near-interface oxygen vacancy in a-Al2O3/a-SiO2, 2.6 Å into the amorphous Al2O3 from interface 1, at a site bonded to 3 Al by TASK (remark: one site in one model; shallow levels aren't counted; a nearby site is lower; a lower state of another sort isn't counted; a lower structure may be missing) → thermodynamically stable charge state with EF at the valence band maximum of amorphous Al2O3 2 e, q at EF = E_CBM of amorphous Al2O3 -2 e